Within DFT-r2SCAN, BaMo6S8 (space group R-3) (under biaxial strain of -1.5% in the (0001) plane) is found to have a strain along the (0001) plane normal of 0.588 %.
Within DFT-PBE, SnGe2 (space group P-6m2) (+2% biaxial strain in the (0001) plane) is found to have a strain along the (0001) plane normal of -0.630 %.
Within DFT-r2SCAN, Zn2SSe (space group P3m1) (+2.25% biaxial strain in the (0001) plane) is found to have a strain along the (0001) plane normal of -1.223 %.
Cu4Pt (space group R-3m) (under biaxial strain of +1.5% in the (0001) plane) was studied in DFT-r2SCAN, where its strain along the (0001) plane normal equals -1.234 %.
Within DFT-PBEsol, CaMg2Sb2 (space group P-3m1) (-0.75% biaxial strain in the (0001) plane) is found to have a strain along the (0001) plane normal of 0.503 %.
AlInO3 (space group R3c) (-1.6% biaxial strain in the (0001) plane) was studied in DFT-PBEsol, where its strain along the (0001) plane normal equals 1.217 %.
Within PBE+D3(BJ), In3GaTeSe3 (space group P3m1) (+1.2% biaxial strain in the (0001) plane) is found to have a strain along the (0001) plane normal of -0.909 %.
delta′-niobium(III) nitride (under biaxial strain of +1% in the (0001) plane) was studied in DFT-PBEsol, where its strain along the (0001) plane normal equals -0.541 %.